Simulation summary

Task: estimate the r²SCAN result for tetragonal NNi2RuZn (P4/mmm).
Answer: site moments (Ni) 0.06 μB and site moments (Ru) 0.12 μB

Task: estimate the r²SCAN result for triclinic EuKO8S2 (P-1).
Answer: site moments (Eu) 6.00 μB

Q: What does r2SCAN+U give for tetragonal CrCuGaO4 (P4_122)?
A: The site moments (Cu) is -0.69 μB and the site moments (Cr) is 2.41 μB.

Task: estimate the r2SCAN+U result for spinel Cr2LiO4.
Answer: site moments (Cr) 2.18 μB and site moments (O) -0.06 μB

Task: estimate the r²SCAN result for monoclinic CoV10 (C2/m).
Answer: site moments (Co) -0.83 μB

Task: estimate the r2SCAN+U result for cubic Mn2O7Pt2 (Fd-3m).
Answer: site moments (Mn) 3.93 μB and site moments (Pt) -0.09 μB

Task: estimate the r²SCAN result for Sc3NbCo8 (R3m).
Answer: site moments (Nb) -0.51 μB

Task: estimate the r²SCAN result for tetragonal Cu2FeNi (P4mm).
Answer: site moments (Fe) 2.96 μB and site moments (Ni) 0.66 μB